Computed values

compound; space group; method; mean Bader basin volume (Y) [Å³]; mean Bader basin volume (Bi) [Å³]; mean Bader basin volume (O) [Å³]; mean Bader basin volume (Se) [Å³]
YBiOSe2; P4/nmm; r2SCAN+rVV10; 14.1; 23.8; 12.9; 32.9